Computed values

pristine Si(100) in the p(2×2) buckled-dimer reconstruction after an uptake of 6.8 HBr nm⁻², recoil ejection of SiHBr2 from the surface, entire SiHBr2 fragment knocked perpendicularly away from the surface, initially held by 1 Si–Si bond with its Si atom 1.29 Å lower than the highest atom, lateral cell area 1.18 nm², 0 K; r2SCAN; length of its Si-Si bond to the surface (before the kick) 2.37 Å; mean Si-Br bond length within the group (before the kick) 2.21 Å; Si-H bond length within the group (before the kick) 1.47 Å; total Bader charge of the group (before the kick) -0.07 e